First-principles data

- non-polar orthorhombic (Pbcn) HfO2, clamped to the polar phase's (001) plane at -3% biaxial strain, in its own lowest orientation: HSE06 on r²SCAN+rVV10 geometries (remark: not checked against measurements) energy relative to the polar Pca21 film -83.7 meV per formula unit